crystal & space group & functional & mean atomic volume [Å³/atom] \\
\hline
CuBe4As3 & #187 & GGA-PBEsol & 14 \\